Computed values

Calculations on the HgLiNaGe(001) surface (space group P2₁/m) with r²SCAN+rVV10 yield a work function of 3.58 eV.

With PBEsol+DMFT at 600 K with a fixed double counting, we obtain for V₄YS₈ (space group P6₃/mmc) (double counting: fixed, bands: pbesol, kelvin: 600) a magnetic-ion character at the poorer band edge in DMFT, set to 0 if gapless or if a wide band determines the gap of 0.00 %.

With r²SCAN, we obtain for Mo₄AlN₅ (space group Pm) a magnetic moment of 0.00 Bohr magnetons per atom.

Calculations on the NbPdBiBaO₆(21̄1̄3) surface (space group R3) with r²SCAN (remark: may be polar) yield a specific surface energy of 0.74 J m-2.

With r²SCAN, we obtain for the VTiCa₂N₄(101̄) surface (space group P2₁/m) a work function of 2.33 eV.

Calculations on ReTiSr₂O₆ (space group Fm3̄m) with r²SCAN yield a bulk modulus K of 193 GPa.

Calculations on Ca₄SiO₂ (space group P2/m) with r²SCAN yield a computed band gap of 0.00 eV.

With GGA-PBEsol, we obtain for Be₂Lu₃Si₃ (space group Cmcm) a bulk modulus K of 100 GPa.

Calculations on Fe2Rh (space group P-3m1) (j: 0.9, double counting: fixed, bands: r2scan, kelvin: 600) with r²SCAN+DMFT at 600 K with J = 0.9 eV and a fixed double counting, paramagnetic yield a paramagnetic DMFT band gap of 0.0 eV, a maximum persistent local moment μ_loc (one Cartesian component, paramagnetic DMFT) of 2.66 μ_B and a maximum DMFT instantaneous local moment √⟨m_z²⟩ of 2.86 μ_B.

With r²SCAN, we obtain for GaYSrTe₄ (space group P3̄1m) an E_form of -1.30 eV/atom.

Calculations on Rh₃TaSi (space group C2/m) with r²SCAN yield a cell volume per atom of 14.0 Å^3/atom.

With r²SCAN+rVV10, we obtain for Bi₃GdO₆ (space group C2/c) a magnetic moment of 0.00 Bohr magnetons per atom.